First-principles data

formula  functional  remark  d_TS(Ti-N), breaking bond [Å]  rigid-slab imaginary frequency at the first-order saddle point, given as a positive number [cm^-1]  Bader charge on the adsorbate in the transition state (net) [e]  zero-point energy correction to the forward activation energy [eV]
elementary step Ti(N(CH3)2)2Cl2* → Ti(N(CH3)2)Cl2* + N(CH3)2* on the Si/Ti-terminated Ti5Si3(0001) surface  rev-vdW-DF2  the program warned about an electronic state; the barrier may be far too high, as the path may not begin at the reactant's lowest pose; it probably has a faster way to split  2.70  94  -0.73  -0.07